{"compound": "InGa3PAs3", "space_group": "P3m1", "system": "Se substituting for P, 1 in 4", "method": "DFT (r2SCAN)", "remark": "doubtful", "energy of substitution [eV]": 0.31}
{"compound": "Ta3Al2C", "space_group": "No. 213", "system": "Al-site Cd (Cd_Al), site fraction 1/8", "method": "r2SCAN+rVV10", "energy of substitution [eV]": 1.05}
{"compound": "half-Heusler ScPtSn", "system": "(1 1 0) surface, 11.2-Å-thick slab", "method": "DFT-PBEsol", "DOS within ~0.2 eV of EF [states/eV per atom]": 0.702}
{"compound": "Zr4Ta2C5", "space_group": "No. 12", "system": "C-site N (N_C) (site 2 of 3), site fraction 1/15", "method": "hybrid DFT (HSE06)", "DOS within ~0.4 eV of EF [states/eV per atom]": 0.237}
{"compound": "InSiS3", "space_group": "No. 12", "system": "ultrathin sheet, 2 layers thick", "method": "r2SCAN+D3(BJ)", "electron band mass [m_e]": 0.51}
{"compound": "Y5ScPt6", "space_group": "No. 12", "system": "neutral Pt vacancy (V_Pt) (next to 6 Pt, 1 Sc and 7 Y), supercell size: 24 atoms", "method": "DFT-PBEsol", "DOS within ~0.4 eV of EF [states/eV per atom]": 0.607}
{"compound": "Ca2Bi2Te3SeBr2", "space_group": "No. 8", "method": "DFT-PBEsol", "enthalpy of mixing ΔH_mix from the C2/m end members CaBiSe2Br and CaBiTe2Br [meV/atom]": 1.470, "reciprocal of the direction-averaged inverse hole effective mass [m_e]": 4.384}
{"compound": "SnGe5", "space_group": "No. 25", "system": "Ge-site Sb (Sb_Ge) (site 4 of 7), site fraction 1/20", "method": "r2SCAN+SOC", "energy of substitution [eV]": 0.77}
{"compound": "Zr6CO2", "space_group": "No. 162", "method": "DFT (r2SCAN)", "ΔHf [eV per atom]": -1.54}
{"compound": "Ba2SrPd", "space_group": "No. 71", "method": "DFT-PBEsol", "DOS within ~0.4 eV of EF [states/eV per atom]": 0.750}
{"compound": "Y2S2Se", "space_group": "Immm", "system": "As substituting for S, 1 in 14", "method": "r2SCAN+D3(BJ)-ATM", "net μ_spin per cell [μB]": 1, "maximum local spin moment [μB]": 0.504}
{"compound": "Ag2CdZn3Ga2S8", "space_group": "No. 1", "method": "DFT-PBEsol", "lattice parameter along the a axis [Å]": 6.374, "unit cell dimension b [Å]": 6.645, "unit-cell edge length c [Å]": 7.826}
{"compound": "BaZnAl3", "space_group": "No. 107", "system": "Al-site Sn (Sn_Al) (5-fold site), site fraction 1/15", "method": "DFT-PBEsol", "DOS within ~0.4 eV of EF [states/eV per atom]": 0.342}
{"compound": "Nb2Sn3S7Se3", "space_group": "No. 8", "method": "rev-vdW-DF2", "volume per atom [A^3/atom]": 23.5}
{"compound": "Ru10CuRh5Pt4", "space_group": "No. 156", "system": "large pair separation", "method": "DFT (r2SCAN)", "lattice parameter along the a axis [Å]": 5.432, "unit-cell edge length c [Å]": 21.73, "d_min(Cu–Cu) [Å]": 7.327}
{"compound": "In3Ga2P4Sb", "space_group": "Cm", "system": "(010) surface, 8.2 Å film", "method": "HISS", "calculated minimum direct energy gap [eV]": 2.058}